Simulation summary

surface reaction CNH_ads → NH_ads + C_ads over Mo(111) by r2SCAN+rVV10//rev-vdW-DF2 (remark: not checked against measurements) → energy of reaction with all species adsorbed separately -0.48 eV
dissociation of adsorbed N2H4 into 2 adsorbed NH2 on Ru(10-11) by rev-vdW-DF2 (remark: not checked against measurements) → energy of reaction with all species adsorbed separately -2.09 eV
amorphous Si3N4 with 4.3×10¹⁴ cm⁻² NH2 and 4.3×10¹⁴ cm⁻² NH, reaction N-H* + MoO2Cl2 → N-MoO2Cl* + HCl at a full inhibitor layer of pinacolborane (bound by HBpin + H* → BC6H12O2* + H2; 1.7 per nm²), 1.16 nm² cell by HSE06-D3(BJ)//r2SCAN+rVV10 (remark: not checked against measurements; its edge-sharing tetrahedra may be unusually reactive; one patch of a glass that a learned potential made; the slab has a lower form) → reaction energy to the fully separated products, referenced to the separated reactants -0.05 eV
reaction Ir(C2H4)2(Cp)* → Ir(C2H4)2* + (Cp)* on Ir(211) by RPBE//rev-vdW-DF2 (remark: this method puts whole depositions too far uphill) → energy of reaction with all species adsorbed separately -2.45 eV
amorphous SiO2 with 4.1 OH/nm², reaction O-H* + RuO4 → O-RuO3(OH)* at a full inhibitor layer of trimethoxy(phenyl)silane (bound by SiPh(OMe)3 + H* → SiC8H11O2* + CH4O; 2.1 per nm²), less one molecule per cell,, 1.45 nm² cell by rev-vdW-DF2//r2SCAN+rVV10 (remark: not checked against measurements; one patch of a glass that a learned potential made; the reference layer relaxed to a lower form; the slab has a lower form) → adsorbed-product state energy with respect to the isolated reactants 0.93 eV
H-covered Si(001)-2×1, reaction H(g) + H* → H2(g) (abstraction by a radical) at a surface Si atom, 2.36 nm² cell by RPBE//r2SCAN+rVV10 (remark: not checked against measurements) → reaction energy with both reactants and products at infinite separation -1.22 eV, reaction energy ΔE, separated reactants → adsorbed products (before desorption) -1.22 eV, product desorption energy 0.00 eV
the reaction CH2CHCHCO* + O* → CHCHCHCO* + OH* on Rh(211) by RPBE//rev-vdW-DF2 (remark: not checked against measurements) → energy of reaction with all species adsorbed separately -0.03 eV